Calculated properties

[PBEsol on HSE06 geometries] diamond cubic silicon in Fd-3m, no. 227, substitutional As dopant next to an interstitial F atom, charge +1, spin 1/2, about Cs symmetry, nucleus: F with 2 Si at 1.73 to 1.84 Å, part of the defect, 1.84 Å from the atom with the most spin (remark: this charge is never the stable one; probably depends on the cell's size): Voronoi atomic spin population ρ = 0.017 electrons